| Formula | System | Functional | Remark | Mean displacement of the anion sublattice relative to the cation sublattice [Å] | Effective charge of an anion over its travel [e] |
|---|---|---|---|---|---|
| polar orthorhombic (Pca21) HfO2 with Lu on 3.12% of the cation sites and Ta on 3.12% of the cation sites | stress-free, one quasi-random Hf30LuTaO64 cell, uniform polarization reversal with oxygen crossing the cation planes, through Pbcm | r²SCAN+rVV10 | - | 0.690 | -2.04 |
| o-HfO2 (Pca2₁, polar) | (111) film at -2% in-plane biaxial strain, single-domain switching via the tetragonal structure | r²SCAN+rVV10 | - | 0.597 | -1.96 |
| Te-doped polar orthorhombic Hf0.5Zr0.5O2 (Pca2₁) with Te on 12.5% of cation sites | zero stress, single Hf14Zr14Te4O64 SQS cell, homogeneous polarization switching with polar and spacer layers interchanged | r²SCAN+rVV10 | - | 0.532 | -1.77 |
| HfO2:(Gd,Ta) in the polar Pca2₁ phase, on 6.25% and 6.25% of cation sites respectively | stress-free, single Hf28Gd2Ta2O64 special quasirandom structure, collective polarization reversal through the Pbcm intermediate with oxygen crossing the cation planes | r²SCAN+rVV10 | - | 0.693 | -2.04 |
| Ce-doped polar orthorhombic Hf0.5Zr0.5O2 (Pca2₁) with Ce on 6.25% of cation sites | film orientation (111), biaxial strain -2%, one Hf15Zr15Ce2O64 SQS, switching path: uniform, via tetragonal | r²SCAN+rVV10 | - | 0.589 | -1.96 |
| ZrO2:Ge in the polar orthorhombic phase at 12.5% cation substitution, the dopants filling adjacent (100) cation planes in turn | uniform P → −P switching, polar ↔ spacer layer conversion, unstressed Zr28Ge4O64 cell | r²SCAN+rVV10 | - | 0.408 | -1.91 |
| Pca2₁ Hf0.5Zr0.5O2 with 6.25% Fe on cation sites, compensated by vacancies on 1.56% of O sites | zero stress, single Hf15Zr15Fe2O63 SQS cell, homogeneous polarization switching with polar and spacer layers interchanged | r²SCAN+rVV10 | - | 0.533 | -1.95 |
| Ce-doped polar orthorhombic ZrO2 (Pca2₁) with Ce on 6.25% of cation sites | (001)-oriented film at 0% epitaxial strain, biaxial, one Zr30Ce2O64 special quasirandom structure, uniform switching in which polar layers become spacers and vice versa | r²SCAN+rVV10 | - | 0.556 | -1.96 |
| polar orthorhombic (Pca21) ZrO2 with Ge on 6.25% of the cation sites, with the dopants filling adjacent cation planes in turn, normal to the polar phase's b axis | stress-free, Zr30Ge2O64 cell, uniform polarization reversal with the polar and spacer layers swapping roles | r²SCAN+rVV10 | - | 0.456 | -1.95 |
| Pca2₁ HfO2 with 3.12% Ba on cation sites, compensated by vacancies on 1.56% of O sites | film orientation (001), biaxial strain -3%, one Hf31BaO63 SQS, switching path: uniform, via tetragonal | r²SCAN+rVV10 | - | 0.564 | -2.05 |
| Y,Sc-codoped polar orthorhombic (Pca2_1) ZrO2 with Y on 3.12% and Sc on 3.12% of the cation sites and compensating vacancies on 1.56% of the O sites | stress-free, single Zr30YScO63 special quasirandom structure, collective polarization reversal through the Pbcm intermediate with oxygen crossing the cation planes | r²SCAN+rVV10 | - | 0.713 | -2.01 |
| lanthanum-doped wurtzite GaN (8.33% of cation sites) | zero stress, single Ga44La4N48 SQS, homogeneous polarization switching via the nonpolar h-BN-like phase | r²SCAN+rVV10 | - | 1.273 | -2.97 |
| wz-GaN:Mg,Zr with 4.17% Mg and 4.17% Zr as percentages of all cation sites | zero stress, single Ga44Mg2Zr2N48 SQS, homogeneous polarization switching via the nonpolar h-BN-like phase | r²SCAN+rVV10 | - | 1.265 | -2.98 |
| polar orthorhombic (Pca21) HfO2 with Gd on 6.25% of the cation sites, Sc on 6.25% of the cation sites and compensating vacancies on 3.12% of the O sites | stress-free, one quasi-random Hf28Gd2Sc2O62 cell, uniform polarization reversal with oxygen crossing the cation planes, through Pbcm | r²SCAN+rVV10 | - | 0.742 | -2.02 |
| polar orthorhombic (Pca21) Hf0.5Zr0.5O2 with Y on 6.25% of the cation sites and compensating vacancies on 1.56% of the O sites | (001) film at -3% biaxial strain, one quasi-random Hf15Zr15Y2O63 cell, uniform polarization reversal with oxygen crossing the cation planes, through Pbcm | r²SCAN+rVV10 | - | 0.695 | -1.94 |
| lutetium-doped wurtzite AlN (33.3% of cation sites) | biaxially strained (+3%) (0001) film, single Al32Lu16N48 SQS, coherent polarization reversal through the layered hexagonal phase | r²SCAN+rVV10 | - | 0.898 | -3.11 |
| Ce-doped polar orthorhombic HfO2 (Pca2₁) with Ce on 3.12% of cation sites | unstressed, one Hf31CeO64 SQS, uniform polarization inversion, polar → tetragonal → reversed polar | r²SCAN+rVV10 | - | 0.567 | -1.94 |
| Pca2₁ Hf0.5Zr0.5O2 with 12.5% Lu on cation sites, compensated by vacancies on 3.12% of O sites | zero stress, single Hf14Zr14Lu4O62 SQS cell, homogeneous polarization switching with polar and spacer layers interchanged | r²SCAN+rVV10 | - | 0.461 | -1.98 |
| polar orthorhombic (Pca21) HfO2 with Er on 6.25% of the cation sites and compensating vacancies on 1.56% of the O sites | stress-free, one quasi-random Hf30Er2O63 cell, uniform polarization reversal through the tetragonal structure | r²SCAN+rVV10 | the tetragonal structure is distorted | 0.539 | -1.95 |
| polar orthorhombic (Pca21) HfO2 with Se on 6.25% of the anion sites | stress-free, Hf32O60Se4 cell, uniform polarization reversal with oxygen crossing the cation planes, through Pbcm | r²SCAN+rVV10 | - | 0.525 | -2.07 |
| polar o-ZrO2 co-doped with cation-site Al (6.25%) and anion-site F (3.12%) | unstressed, one Zr30Al2O62F2 SQS, uniform polarization inversion, polar → tetragonal → reversed polar | r²SCAN+rVV10 | - | 0.493 | -1.89 |
| Pca2₁ ZrO2 with 6.25% Al on cation sites, compensated by vacancies on 1.56% of O sites | (001) epitaxial film, biaxial strain of +2%, alloy modelled by one Zr30Al2O63 SQS, spatially uniform switching by oxygen transit through the metal planes, via Pbcm | r²SCAN+rVV10 | the polar phase is strongly distorted | 0.847 | -2.05 |
| erbium-doped wurtzite GaN (33.3% of cation sites) | zero stress, single Ga32Er16N48 SQS, homogeneous polarization switching via the nonpolar h-BN-like phase | r²SCAN+rVV10 | - | 1.175 | -3.02 |
| wurtzite GaN with Sr on 8.33% of the cation sites and Sn on 8.33% of the cation sites | stress-free, one quasi-random Ga40Sr4Sn4N48 cell, uniform polarization reversal through the layered hexagonal structure | r²SCAN+rVV10 | - | 1.283 | -2.98 |
| Pca2₁ Hf0.5Zr0.5O2 with 3.12% Ca on cation sites, compensated by vacancies on 1.56% of O sites | film orientation (111), biaxial strain -2%, one Zr16Hf15CaO63 SQS, switching path: uniform, via tetragonal | r²SCAN+rVV10 | the tetragonal structure is distorted | 0.551 | -1.97 |
| Ti-doped polar orthorhombic ZrO2 (Pca2₁) with Ti on 6.25% of cation sites | unstressed, one Zr30Ti2O64 SQS, uniform polarization inversion, polar → tetragonal → reversed polar | r²SCAN+rVV10 | - | 0.562 | -1.97 |
| wurtzite AlN with Zn on 33.3% of the cation sites and V on 16.7% of the cation sites | stress-free, one quasi-random Al24Zn16V8N48 cell, uniform polarization reversal through the layered hexagonal structure | r²SCAN+rVV10 | - | 1.205 | -3.04 |
| lanthanum-doped wurtzite Al0.75Sc0.25N (16.7% of cation sites) | biaxially strained (-2%) (0001) film, single Al28Sc12La8N48 SQS, coherent polarization reversal through the layered hexagonal phase | r²SCAN+rVV10 | - | 1.231 | -2.91 |
| wz-AlN:Mg,Ta with 16.7% Mg and 8.33% Ta as percentages of all cation sites | biaxially strained (-1%) (0001) film, single Al36Mg8Ta4N48 SQS, coherent polarization reversal through the layered hexagonal phase | r²SCAN+rVV10 | - | 1.205 | -2.98 |
| Ti-doped polar orthorhombic Hf0.5Zr0.5O2 (Pca2₁) with Ti on 6.25% of cation sites | (111)-oriented film at +1% epitaxial strain, biaxial, one Hf15Zr15Ti2O64 special quasirandom structure, uniform switching in which polar layers become spacers and vice versa | r²SCAN+rVV10 | - | 0.531 | -1.95 |
| polar o-ZrO2 co-doped with cation-site Ga (3.12%) and anion-site F (1.56%) | unstressed, one Zr31GaO63F SQS, uniform polarization inversion, polar → tetragonal → reversed polar | r²SCAN+rVV10 | - | 0.544 | -1.94 |